- monoclinic magnesium scandium nitride (Mg3Sc2N4) (space group Cm), no spin: r2SCAN density 2.99 g cm⁻³, atomization energy per atom 4.83 eV per atom
- orthorhombic scandium arsenide (Sc4As3) (space group Pnma), (101) surface plane: r2SCAN+rVV10 work function 3.42 eV
- monoclinic bismuth palladium zirconium sulfide (BiPd2ZrS6) (space group P2_1/c): r2SCAN+rVV10 magnetic moment 0.00 μB/atom
- monoclinic gadolinium molybdenum oxide (Gd2MoO5) (space group C2/m): r2SCAN mean atomic volume 13.7 Å3/atom
- Hf2VN4 (space group P4/nmm): r2SCAN formation energy per atom -1.49 eV per atom
- tetragonal intermetallic MgWAg2 (space group P4/nmm): PET-MAD, harmonic, on a structure that the potential relaxed and DFT didn't lowest Γ-point optical phonon frequency from a machine-learned potential (negative if imaginary) 6 1/cm, ML-potential frequency of the top Gamma-point phonon excluding the LO shift 269 1/cm, lowest phonon frequency at cell-doubling wavevectors from a machine-learning potential (negative if imaginary) 3 1/cm, most negative phonon frequency (MLIP, 0 if no imaginary modes) 0 1/cm, MLIP maximum phonon frequency 290 1/cm, average vibrational frequency calculated with a machine-learned force field 140 1/cm
- Ag2CdSiTe2Se2 (space group C2): r2SCAN+rVV10 mean atomic volume 27.9 Å3/atom
- cubic intermetallic Sc8Ni5Ga3 (space group Pm-3m): PBEsol bulk modulus K 107 GPa
- orthorhombic barium ytterbium fluoride (Ba2YbF6) (space group Cmce): r2SCAN maximum on-site magnetic moment 0.13 Bohr magnetons
- hexagonal copper carbide (CuC) (space group P6/mmm): r2SCAN+rVV10 mean atomic volume 11.7 Å3/atom
- triclinic W4Co4Tl5Na2KO20 (space group P1): r2SCAN+U magnetic moment 0.00 μB/atom
- triclinic calcium magnesium iron telluride (CaMgFeTe3) (space group P1): r2SCAN mean atomic volume 29.5 Å3/atom